Q: What does harmonic transition-state theory on optB88-vdW//rev-vdW-DF2 give for the reaction SiClF* → SiCl* + F* on Ni/Si-terminated NiSi(111) (remark: the same calculation in rev-vdW-DF2 missed its lab check on barriers; the surface itself rearranges)?
A: The log10 of the forward rate constant in s⁻¹ at 200 °C is 6.7, the log10 of the forward rate constant in s⁻¹ at 300 °C is 7.7, the log10 of the forward rate constant in s⁻¹ at 400 °C is 8.4 and the log10(k_rev/s⁻¹) at 300 °C, per site at unit coverages is 2.0.

Task: estimate the harmonic transition-state theory on RPBE//rev-vdW-DF2 result for the reaction CCHCHC(O)CHC* → CHCHC* + CCHCO* on Ru(10-15).
Answer: log10 of the forward rate constant in s⁻¹ at 200 °C 10.6, log10 of the forward rate constant in s⁻¹ at 300 °C 11.1, log10 of the forward rate constant in s⁻¹ at 400 °C 11.5 and log10(k_rev/s⁻¹) at 300 °C, per site at unit coverages 5.3

Q: What does harmonic transition-state theory on r²SCAN+rVV10//rev-vdW-DF2 give for the H-transfer step from adsorbed AlHBr₂ to the Mo(110) surface, AlHBr₂* → AlBr₂* + H* (remark: the same calculation in rev-vdW-DF2 missed its lab check on barriers)?
A: The log10 of the forward rate constant in s⁻¹ at 200 °C is 12.5, the log10 of the forward rate constant in s⁻¹ at 300 °C is 12.7, the log10 of the forward rate constant in s⁻¹ at 400 °C is 12.8, the log10(k_rev/s⁻¹) at 300 °C, per site at unit coverages is 11.8 and the log10 of the probability of reaction per surface impingement from the gas at 300 °C is 0.0.

Task: estimate the harmonic transition-state theory on optB88-vdW//rev-vdW-DF2 result for *RhCl(PF₃)₂ → *Rh(PF₃)₂ + *Cl on Rh(111) predosed with chlorine to 6.4 atoms nm⁻² (surface cell area 1.57 nm²) (remark: the same calculation in rev-vdW-DF2 missed its lab check on clean surfaces' barriers; may be too fast, as any rise to the separated fragments isn't counted).
Answer: log10 of the forward rate constant in s⁻¹ at 200 °C 8.2, log10 of the forward rate constant in s⁻¹ at 300 °C 9.1 and log10 of the forward rate constant in s⁻¹ at 400 °C 9.7

Task: estimate the harmonic transition-state theory on rev-vdW-DF2 result for H loss from adsorbed MoO(NH)Cl₂ to give MoONCl₂* and H* on β-Mo₂N(001) with Mo/N termination (remark: this method missed its lab check on barriers).
Answer: log10 of the forward rate constant in s⁻¹ at 200 °C 1.9, log10 of the forward rate constant in s⁻¹ at 300 °C 3.8, log10 of the forward rate constant in s⁻¹ at 400 °C 5.2 and log10(k_rev/s⁻¹) at 300 °C, per site at unit coverages 3.4

Q: What does harmonic transition-state theory on RPBE//rev-vdW-DF2 give for the reaction AlHI2* → AlI2* + H* on Al-terminated γ-TiAl(110)?
A: The log10 of the forward rate constant in s⁻¹ at 200 °C is 10.9, the log10 of the forward rate constant in s⁻¹ at 300 °C is 11.3, the log10 of the forward rate constant in s⁻¹ at 400 °C is 11.6, the log10(k_rev/s⁻¹) at 300 °C, per site at unit coverages is 7.7 and the log10 of the probability of reaction per surface impingement from the gas at 300 °C is 0.0.

Q: What does harmonic transition-state theory on rev-vdW-DF2 give for the dissociation of Rh(CH₃C(CH₂)CH₃)Cl₂* into RhCl₂* and CH₃C(CH₂)CH₃* on Al/Rh-terminated RhAl(110) (remark: this method missed its lab check on barriers; no saddle, as the path falls straight to the products)?
A: The log10 of the forward rate constant in s⁻¹ at 200 °C is 8.9, the log10 of the forward rate constant in s⁻¹ at 300 °C is 9.6, the log10 of the forward rate constant in s⁻¹ at 400 °C is 10.1 and the log10(k_rev/s⁻¹) at 300 °C, per site at unit coverages is 8.2.

Task: estimate the harmonic transition-state theory on RPBE//rev-vdW-DF2 result for the ligand-loss step (cyclo[CCHCHCHCH])Ir(COD)(ad) → cyclo[CCHCHCHCH](ad) + Ir(COD)(ad) on the (211) facet of Ir (cod: 1,5-cyclooctadiene) (remark: no saddle, and the path may rise further).
Answer: log10 of the forward rate constant in s⁻¹ at 200 °C 7.6, log10 of the forward rate constant in s⁻¹ at 300 °C 8.5, log10 of the forward rate constant in s⁻¹ at 400 °C 9.1 and log10(k_rev/s⁻¹) at 300 °C, per site at unit coverages 6.1

Q: What does harmonic transition-state theory on optB88-vdW//rev-vdW-DF2 give for the reaction Ir(cyclo[CCH2CH2CHCHCH2CH2CH])(EtCp)* → Ir(EtCp)* + cyclo[CCH2CH2CHCHCH2CH2CH]* on Si-terminated IrSi(011) (axes b < a < c) (remark: the same calculation in rev-vdW-DF2 missed its lab check on barriers; the path may rise further; the barrier may be far too high, as the path may not begin at the reactant's lowest pose; only an estimate, as no saddle converged)?
A: The log10 of the forward rate constant in s⁻¹ at 200 °C is 1.0, the log10 of the forward rate constant in s⁻¹ at 300 °C is 3.5, the log10 of the forward rate constant in s⁻¹ at 400 °C is 5.2 and the log10(k_rev/s⁻¹) at 300 °C, per site at unit coverages is -2.7.

Q: What does harmonic transition-state theory on rev-vdW-DF2 give for the reaction CpH* → (Cp)* + H* on Si-terminated tetragonal MoSi2(112) (remark: this method missed its lab check on barriers)?
A: The log10 of the forward rate constant in s⁻¹ at 200 °C is 2.4, the log10 of the forward rate constant in s⁻¹ at 300 °C is 4.3, the log10 of the forward rate constant in s⁻¹ at 400 °C is 5.7 and the log10 of the probability of reaction per surface impingement from the gas at 300 °C is 0.0.

Task: estimate the harmonic transition-state theory on rev-vdW-DF2 result for N loss from TaNF* to give TaF* and N* on N-terminated ε-TaN(101̄1) (remark: this method missed its lab check on barriers; the saddle has no imaginary mode on a rigid slab).
Answer: log10 of the forward rate constant in s⁻¹ at 200 °C -1.5, log10 of the forward rate constant in s⁻¹ at 300 °C 1.0, log10 of the forward rate constant in s⁻¹ at 400 °C 2.8 and log10(k_rev/s⁻¹) at 300 °C, per site at unit coverages 8.9

Task: estimate the harmonic transition-state theory on RPBE//rev-vdW-DF2 result for the reaction H2O* + O* → 2 OH* on Si-terminated C49-TiSi2(021) (axes a < c < b).
Answer: log10 k_fwd (s⁻¹ per site, unit coverages) at 200 °C 10.8, log10 k_fwd (s⁻¹ per site, unit coverages) at 300 °C 10.9, log10 k_fwd (s⁻¹ per site, unit coverages) at 400 °C 11.0 and log10(k_rev/s⁻¹) at 300 °C, per site at unit coverages 3.9

Task: estimate the harmonic transition-state theory on r²SCAN+rVV10//rev-vdW-DF2 result for the H-transfer step from adsorbed CH₃CHCH₂ to the Co(0001) surface, CH₃CHCH₂* → CH₃CCH₂* + H* (remark: the same calculation in rev-vdW-DF2 missed its lab check on barriers).
Answer: log10 of the forward rate constant in s⁻¹ at 200 °C 7.3, log10 of the forward rate constant in s⁻¹ at 300 °C 8.3, log10 of the forward rate constant in s⁻¹ at 400 °C 9.1, log10(k_rev/s⁻¹) at 300 °C, per site at unit coverages 9.2 and log10 of the probability of reaction per surface impingement from the gas at 300 °C 0.0

Task: estimate the harmonic transition-state theory on rev-vdW-DF2 result for the reaction Si(CH3)(OC(CF3)(CHC(CF3)(O)))* → hfac* + SiCH3* on Cu(111) (hfac: hexafluoroacetylacetonate) (remark: this method missed its lab check on barriers).
Answer: log10 of the forward rate constant in s⁻¹ at 200 °C 7.4, log10 of the forward rate constant in s⁻¹ at 300 °C 8.5, log10 of the forward rate constant in s⁻¹ at 400 °C 9.3 and log10(k_rev/s⁻¹) at 300 °C, per site at unit coverages 11.7

Task: estimate the harmonic transition-state theory on rev-vdW-DF2 result for the reaction SiH3I* → SiH2I* + H* on Si-terminated Mo3Si(110) (remark: this method missed its lab check on barriers; it probably has a faster way to split).
Answer: log10 of the forward rate constant in s⁻¹ at 200 °C 10.5, log10 of the forward rate constant in s⁻¹ at 300 °C 11.1, log10 of the forward rate constant in s⁻¹ at 400 °C 11.5 and log10 of the probability of reaction per surface impingement from the gas at 300 °C 0.0

Q: What does harmonic transition-state theory on RPBE//rev-vdW-DF2 give for the reaction CH2OH* → HCHO* + H* on Al-terminated θ-CuAl2(001)?
A: The log10 of the forward rate constant in s⁻¹ at 200 °C is 8.2, the log10 of the forward rate constant in s⁻¹ at 300 °C is 8.9, the log10 of the forward rate constant in s⁻¹ at 400 °C is 9.5 and the log10(k_rev/s⁻¹) at 300 °C, per site at unit coverages is 0.2.

Q: What does harmonic transition-state theory on r²SCAN+rVV10//rev-vdW-DF2 give for the reaction SiHCl2* → SiCl2* + H* on Co/Si-terminated CoSi(100) (remark: the same calculation in rev-vdW-DF2 missed its lab check on barriers; the slab's lower magnetic state isn't used)?
A: The log10 of the forward rate constant in s⁻¹ at 200 °C is 10.1, the log10 of the forward rate constant in s⁻¹ at 300 °C is 10.7 and the log10 of the forward rate constant in s⁻¹ at 400 °C is 11.2.

Q: What does harmonic transition-state theory on r²SCAN+rVV10//rev-vdW-DF2 give for Al(N(CH₃)₂)3* + TaBr₅* → Al(N(CH₃)₂)3Br* + TaBr₄* on the Al-terminated Al₃Ta(110) surface (remark: the same calculation in rev-vdW-DF2 missed its lab check on barriers)?
A: The log10 k_fwd (s⁻¹ per site, unit coverages) at 200 °C is -0.1, the log10 k_fwd (s⁻¹ per site, unit coverages) at 300 °C is 2.3, the log10 k_fwd (s⁻¹ per site, unit coverages) at 400 °C is 3.9 and the log10(k_rev/s⁻¹) at 300 °C, per site at unit coverages is -1.6.

Task: estimate the harmonic transition-state theory on RPBE//rev-vdW-DF2 result for the reaction Pt(acac)* → Pt(CH3C(O)CHC(CH2)O)* + H* on Pt(111) (acac: acetylacetonate).
Answer: log10 of the forward rate constant in s⁻¹ at 200 °C -5.8, log10 of the forward rate constant in s⁻¹ at 300 °C -2.8, log10 of the forward rate constant in s⁻¹ at 400 °C -0.7 and log10(k_rev/s⁻¹) at 300 °C, per site at unit coverages 4.5

Q: What does harmonic transition-state theory on r²SCAN+rVV10//rev-vdW-DF2 give for the reaction CH₂CHCHNC* → CH₂CHCH* + CN* on Ni-terminated δ-Ni₂Si(100) (axes b < a < c) (remark: the same calculation in rev-vdW-DF2 missed its lab check on barriers)?
A: The log10 of the forward rate constant in s⁻¹ at 200 °C is 3.1, the log10 of the forward rate constant in s⁻¹ at 300 °C is 4.8, the log10 of the forward rate constant in s⁻¹ at 400 °C is 6.0 and the log10(k_rev/s⁻¹) at 300 °C, per site at unit coverages is 2.3.

Q: What does harmonic transition-state theory on RPBE//rev-vdW-DF2 give for the reaction HCHO* → CH2* + O* on Si-terminated PtSi(011) (axes b < a < c)?
A: The log10 of the forward rate constant in s⁻¹ at 200 °C is 2.9, the log10 of the forward rate constant in s⁻¹ at 300 °C is 4.8, the log10 of the forward rate constant in s⁻¹ at 400 °C is 6.2 and the log10 of the probability of reaction per surface impingement from the gas at 300 °C is -0.3.

Task: estimate the harmonic transition-state theory on rev-vdW-DF2 result for the elementary step chain-C6* → 2 CCC* on NiSi₂(111) (Si termination) (chain-C6: a chain of bare carbon atoms) (remark: this method missed its lab check on barriers; the surface itself rearranges; a much lower path may exist).
Answer: log10 of the forward rate constant in s⁻¹ at 200 °C -10.8, log10 of the forward rate constant in s⁻¹ at 300 °C -6.3 and log10 of the forward rate constant in s⁻¹ at 400 °C -3.1